CaHfPd₄P₄ in C2/m, No. 12; MACE-MPA-0 (machine-learned potential); G_VRH 22.04 GPa; Hill Young's modulus E_H 61.86 GPa; ν (Hill average) 0.403; speed of sound (longitudinal, polycrystalline) 4.159 km s⁻¹; shear sound speed (polycrystalline) 1.676 km s⁻¹; θ_D from the mean sound velocity 223.1 K